DFT results

With LDA, we obtain for NbWMo3 (space group Cmcm) (remark: doubtful: it includes the strain energy of another functional's geometry) a ΔH_mix relative to W2Mo3 (I4/mmm) and Nb2Mo3 (I4/mmm) of -15.36 meV/atom.